Calculated properties

According to DD-PBE0 on HSE06 geometries, interstitial Au in 4H-SiC (P63mc) (4H polytype, charge 0, spin 1/2, about C1 symmetry, nucleus: C with 4 Si at 1.88 to 1.91 Å, 2.78 Å from the atom with the most spin) (remark: this charge is never the stable one) has an A_iso(¹³C) of 17.4 MHz, a b(¹³C) (where A∥ = a + 2b) of 2.92 MHz and a net spin within the atom's Voronoi cell of 0.036 electrons.
At the r2SCAN+rVV10 level, the band of the antisymmetric Mo-C stretch of C bonded to three Mo and O (mixed with the skeletal bend at C bonded to three Mo and O; one mode per cell) at the reacting site after the step Ru(dmbd)(CO)3 → Ru(dmbd)(CO)2* + CO* (dmbd = 2,3-dimethylbutadiene) on Mo(110) (clean) (A_cell = 1.1 nm²) (remark: not checked against measurements; the product may have lower forms) shows an infrared intensity per cell for polarization perpendicular to the surface of 0.2 km/mol.
According to DFT-HSE06, Mn(Si) in sinoite (disilicon dinitride oxide) (charge +1, spin 1, about C1 symmetry, nucleus: N with 1 Mn at 1.76 Å and 2 Si at 1.76 Å, 1.76 Å from the atom with the most spin, the higher in isotropic coupling's size of 2 such) (remark: the sign means little, as η is near 1) has a ¹⁴N nuclear quadrupole coupling constant of 1.75 MHz and an EFG asymmetry (V_xx − V_yy)/V_zz of 0.92.
According to r2SCAN with HSE06 band edges, W on C's site in Si2CN4 (Aea2) (remark: a further charge may be stable) has a maximum stable charge state of 2 e.
At the ωB97M-V//r2SCAN+rVV10 level, the ligand transfer F* + SiBr(CH3)3 → Br* + SiF(CH3)3, which hands Br to a top Si atom (originally bonded to 3 O and 1 F) on SiO2(101) (α-cristobalite) with 4.9 F nm⁻² (A = 1.63 nm² per surface cell) (remark: not checked against measurements) shows an E_ads of the reactant prior to reaction (more negative = stronger binding) of -0.47 eV, a ΔE (separated reactants → separated products) of 0.16 eV, a reaction energy to the adsorbed products, referenced to the separated reactants, excluding desorption of -0.18 eV and a product desorption energy of 0.34 eV.
According to HSE06 ΔSCF on r2SCAN+rVV10 geometries, a surface Zr atom (bonded to 6 O; 1.3 Å below the adsorbate-free surface's top heavy atom) beside intact adsorbed AlMe2Cl on hydroxylated monoclinic ZrO2(-111), with 4.5 bridging OH per nm² (coverage 0.75 per nm²) (remark: its lab check passed, but had no case like this; partly dissociated, with a bond stretched by over 18%; its calibration, in a metal, may not carry over; a bond of the surface opens; less sure for a transition metal in a compound) has a Zr 3d5/2 binding energy (referenced to the vacuum level of the adsorbate-free surface, calibrated to one measured line) of 186.61 eV.
According to r2SCAN on HSE06 geometries, Bi(Si) in diamond cubic silicon (charge 0, spin 1/2, about Td symmetry, nucleus: Si with 4 Si at 2.36 Å, 3.86 Å from the atom with the most spin, mean of 12 alike) (remark: the cell is far too small for this state; the isotropic part lacks core polarization) has a ²⁹Si isotropic hf coupling (A_xx + A_yy + A_zz)/3 of -0.65 MHz and a ²⁹Si anisotropic hyperfine parameter b (with A∥ = a + 2b) of -0.69 MHz.
At the optB88-vdW//rev-vdW-DF2 level, AlClI2* dissociating to AlClI* + I* on Al/Cu-terminated θ-CuAl2(101) (remark: this method puts whole depositions too far uphill) shows an energy change of the surface reaction, each species adsorbed on its own of -0.09 eV.
According to collision theory for hard spheres 5 Å across, the gas-phase ligand exchange Ti(N(CH3)2)2Cl2 + BH3 → TiH(N(CH3)2)Cl2 + BH2N(CH3)2 (remark: not checked against measurements; no saddle was found, and the real rate may be far lower) has an upper bound on log10(k_∞/cm³ molecule⁻¹ s⁻¹) at 100 °C of -9.2, an upper bound on log10(k_∞/cm³ molecule⁻¹ s⁻¹) at 200 °C of -9.2, an upper bound on log10(k_∞/cm³ molecule⁻¹ s⁻¹) at 300 °C of -9.1 and an upper bound on log10(k_∞/cm³ molecule⁻¹ s⁻¹) at 400 °C of -9.1.
According to ωB97M-V//ωB97X-D3(BJ), the gas-phase dissociation NiMe2(cod) → NiMe(cod) + CH3 (cod: 1,5-cyclooctadiene) (remark: not checked against measurements) has a bond dissociation energy (BDE) at 0 K of 1.73 eV.
At the RPBE on rescaled r2SCAN geometries level, an extra C atom in amorphous Ru72B28 (in one cell, at the highest saddle of the easiest endless path, with nearby atoms Ru 1.89, Ru 1.90, Ru 2.05, Ru 2.13, Ru 2.31 Å away, without zero-point energy) (remark: not checked against measurements; for H in metallic glasses such barriers are mostly above the measured ones; a learned potential made the glass) shows a permeation barrier per C atom with respect to diamond of 1.81 eV and an E_a for diffusion of 1.55 eV.
According to r2SCAN-D4/SMD//B3LYP-D4 with no outer waters, the aqueous conversion of [Cd(CH2N5)(OH)(H2O)4] (distorted octahedral, singlet, ligand bound by 1 ring N) to [Cd(CH2N5)(OH)(H2O)3] (trigonal bipyramidal, singlet, ligand bound by 1 ring N) (balanced by liquid water; ligand, in any protonation state: 5-aminotetrazolate) (remark: not checked against measurements) has a standard free energy change ΔG° at 25 °C of 2.4 kJ mol⁻¹.
At the DFT-r2SCAN level, TiO2 (P42/mnm) (rutile-type structure, in shear on (010) along [001], other stresses relaxed) shows a strain perpendicular to the slip plane at a shear strain of 1.4% of 0.0 %.
According to DFT-HSE06, O on S's site next to P on S's site in 2H-MoS2 (P63/mmc) (2H polytype, at the measured lattice, charge -1, C3v symmetry) has an average O–Mo bond length over 3 bonds to the defect O of 2.053 Å and an average P–Mo bond length over 3 bonds to the defect P of 2.428 Å.
At the harmonic transition-state theory on optB88-vdW//rev-vdW-DF2 level, the reaction Sc(Me-amd)3* → Sc(CH3NC(CH3)NCH2)(Me-amd)2* + H* on Al/Sc-terminated Al3Sc(111) precovered with 10.3 Sc per nm² (2.03 nm² cell, Me-amd: N,N'-dimethylacetamidinate) (remark: the same calculation in rev-vdW-DF2 missed its lab check on clean surfaces' barriers; the barrier may be too high, as the path starts above the reactants' lowest state; the surface itself rearranges; may be too fast, as any rise to the separated fragments isn't counted) shows a log10 of the reactive sticking coefficient at 300 °C of 0.0.
According to DFT-r2SCAN, an O atom (bonded to 1 Ga and 3 Zn; 3.18 Å from the defect) at an O vacancy holding one H (charge -1; as H on metal; the missing O was bonded to 1 Ga and 3 Zn; nearest metals Zn at 1.9 Å, Zn at 2.0 Å, Ga at 2.1 Å, Zn at 2.7 Å and Ga at 2.8 Å) in amorphous 1:3:6 indium-gallium-zinc oxide (remark: not checked against measurements; a learned potential made the glass; metals trap two of the electrons, and in HSE06 such forms are almost never as stable as charge +1; without the cell's charged background, about 0.2 eV higher per unit of positive charge; with the core hole its sign may differ) has an initial-state O 1s core-level binding energy shift relative to the O average in the defect-free film of -0.04 eV and a defect-induced initial-state shift in the O 1s binding energy of the same atom of -0.10 eV.
At the DD-r2SCAN level, O(i) in hafnium oxide (HfO2) (Pca2_1, No. 29) (net spin moment: 1 μB for charge -1, 0 μB for charge -2) (remark: one charge is never the lowest (negative U); such values missed their lab check) shows a vertical photoluminescence energy for electron capture at charge -1 of 2.72 eV, a vertical defect-to-conduction-band transition energy, initial charge -2 of 6.14 eV, an E_em^vert (h⁺ capture, initial q = -2) of 0.74 eV and a vertical absorption energy for exciting a valence band electron to the defect at charge -1 of 4.16 eV.
At the r2SCAN+rVV10 level, one He atom in amorphous phase of GeSe (guest at the saddle point, in the migration bottleneck of one glass model, centred 1.94 Å from the nearest atom before gas insertion, tightest contact He to Ge 2.47 Å) (remark: a learned potential made the glass) shows a highest harmonic vibrational wavenumber of the guest in the rigid glass of 480 cm⁻¹ and a 2nd highest harmonic frequency of the guest (host atoms fixed) of 320 cm⁻¹.
According to DFT (LDA), anatase TiO2:Bi,F (1 Bi replacing Ti, 1 F replacing O, 16-formula-unit cell) (lowest-energy configuration found, zero stress, space group P1, axes of the ideal anatase cell with a ≤ b) (remark: not checked against measurements; functionals give different space groups) has a unit-cell edge length a of 3.748 Å, a b-axis length of 3.762 Å, a length of lattice vector c of 9.794 Å, a cell volume per formula unit of 34.52 Å3 and a largest absolute difference between a cell angle and 90° of 0.1 °.
According to rev-vdW-DF2, adsorbed cyclo-CH(O)CHCHCHCHCH on the (110) surface of tungsten (remark: this method missed its lab check) has a ΔE_form with H2O, CH4 and H2 gases as the energy reference of 3.80 eV.
According to HSE06 on r2SCAN geometries, an O atom (bonded to 1 Ga and 3 Zn; 2.68 Å from the defect) at interstitial H (charge -1; as a hydroxyl; nearest metals Ga at 2.4 Å, Zn at 2.6 Å, Zn at 2.7 Å, Zn at 2.8 Å and Zn at 2.8 Å) in a-Ga-Zn-O (cation ratio Ga:Zn = 1:5) (remark: such values missed their lab check; a learned potential made the glass; metals trap two of the electrons, and in HSE06 such forms are almost never as stable as charge +1; includes a lasting rearrangement of the glass) has a C_Q (e²qQ/h) of ¹⁷O of 1.55 MHz.
According to r2SCAN+rVV10, Ruddlesden-Popper Ca4Zr3O10 ((001) film at +2% biaxial strain, space group Pc, the ideal Ruddlesden-Popper cell's axes a ≤ b) (remark: this method missed its lab check; the Ruddlesden-Popper cell can't hold tilts that may lower it; r2SCAN+rVV10 missed a lab check of how strain shifts anatase's soft mode) has a soft TO mode frequency for E ∥ a of 203 cm⁻¹, a wavenumber of the soft transverse optical phonon polarised along b of 203 cm⁻¹, a polar soft-mode frequency ω_SM along c of 139 cm⁻¹, a fraction of the a-axis ionic permittivity due to the soft mode of 0.07, a proportion of the ionic dielectric response along b arising from the soft phonon of 0.07 and a ratio of the soft-mode dielectric strength to the ionic permittivity along c of 0.14.
At the ωB97M-V/SMD//B3LYP-D4 level, the first intermediate in the aqueous cleavage of the Si-As bond of SiH2(OH)-AsH2 (a cluster model of arsenic-doped silicon) by F⁻ with NH4⁺ (3 further explicit waters, etchant at 1 mol/L, its parts already together, associative path; at this point: adduct) shows a Si(central)–As(leaving) Wiberg index of 0.90, an IAO-derived charge of the silicon center of 1.03 e, an IAO partial charge of the leaving arsenic atom of -0.16 e and a Wiberg bond index (WBI) for the new Si-F bond of 0.37.
At the DFT (LDA) level, a bilayer of BiTeCl (Cl-Bi-Te from the bottom) on BiTeCl (Te-Bi-Cl from the bottom) in AbC BcA stacking (sites lettered from the bottom, anions in capitals) (remark: not checked against measurements) shows a VBM relative to the vacuum level above of -5.984 eV and an E_CBM − E_vac (top side) of -4.289 eV.
At the r2SCAN+rVV10//rev-vdW-DF2 level, incoming F atom adsorbed on Ir(111) with 23.3 B per nm² already on the surface (lateral cell area: 1.03 nm²) (remark: the same calculation in rev-vdW-DF2 missed its lab check on clean surfaces; the search may have missed a lower arrangement of the layer) shows an E_ad (negative = bound) of -5.36 eV and a shift in adsorption energy vs. the clean surface (positive if weaker) of -1.84 eV.
According to optB86b-vdW on r2SCAN geometries, Hf(Al) in ScAl (Pm-3m, No. 221) (remark: not checked against measurements) has a heat of solution of hafnium (references: bulk Hf and bulk Al) of 0.86 eV.
According to DFT-r2SCAN, nitrogen vacancy (V_N) in the vicinity of the Al2SiO5/GaN(0001) interface (1.5 Å into the GaN from interface 1, the Ga face, (0001), of GaN against Al2SiO5, at a site bonded to 4 Ga, Fermi level at the VBM of GaN, against N2 molecules) (remark: one site in one model; not checked against measurements) has a formation energy, charge state 0 of 4.04 eV, a formation energy, charge state -1 of 6.23 eV and a formation energy, charge state -3 of 13.68 eV.
According to r2SCAN on r2SCAN+rVV10 geometries, reacted WF6 (split into F5W (on Al and O) and F (on Al)) on clean amorphous Al2O3 surface (adsorbate coverage of 0.90 per nm²) (remark: one small patch, and a learned potential made the glass; other products may be lower) has a ΔVL on adsorption with respect to the adsorbate-free substrate of 0.28 eV.
At the DFT-r2SCAN level, an O atom (bonded to 3 In; 3.65 Å from the defect) at an O vacancy (charge +2; the missing O was bonded to 4 In; nearest metals In at 2.3 Å, In at 2.5 Å, In at 2.5 Å, In at 2.7 Å and In at 3.7 Å) in In2O3 (amorphous) (remark: not checked against measurements; a learned potential made the glass; without the cell's charged background, about 0.2 eV higher per unit of positive charge; with the core hole its sign may differ) shows an initial-state O 1s core-level binding energy shift relative to the O average in the defect-free film of -0.11 eV and a defect-induced initial-state shift in the O 1s binding energy of the same atom of -0.07 eV.
At the DFT-HSE06 level, the As(Ge)-As(Ge) associate in germanium-I (lowest-energy configuration for each charge state) (remark: the pair may not be bound) shows a relaxation volume at charge +1, Fermi level at the top of the valence band of 7.5 Å3, a charge-state +1 relaxation volume, Fermi level pinned to the conduction band edge of 15.6 Å3, a strain derivative of the defect formation energy, dE_f/dε, for biaxial tension in the (001) plane, q = +1, E_F at the VBM of -44 meV/%, a strain sensitivity of the defect formation energy under [110] uniaxial tensile stress, signed minimum over orientations (q = +1, Fermi level at VBM) of -51 meV/% and a max. dE_f/dε over orientations (uniaxial stress ∥ [110], tensile ε > 0, q = +1, E_F = E_VBM) of 8 meV/%.
According to harmonic transition-state theory on rev-vdW-DF2, the reaction CH3CH(CH3)OH* → CH3C(CH3)OH* + H* on Rh(111) precovered with 3.0 CH2CHCH2 per nm² (1.01 nm² cell) (remark: this method missed its lab check on clean surfaces' barriers; may be too fast, as any rise to the separated fragments isn't counted) has a log10 of the forward rate constant in s⁻¹ at 200 °C of 1.6, a log10 of the forward rate constant in s⁻¹ at 300 °C of 3.4, a log10 of the forward rate constant in s⁻¹ at 400 °C of 4.6 and a base-10 logarithm of the reaction probability per incident gas molecule at 300 °C, if not blocked by the layer of -7.1.
According to binary-encounter-Bethe (BEB) theory on G0W0 levels//ωB97X-D3(BJ), gaseous HfEt(NMe2)2 (name: bis(dimethylamido)(ethyl)hafnium) (remark: not checked against measurements) has a maximum total EI cross section of 30.0 Å² and an electron energy at the peak of the ionisation cross section of 69 eV.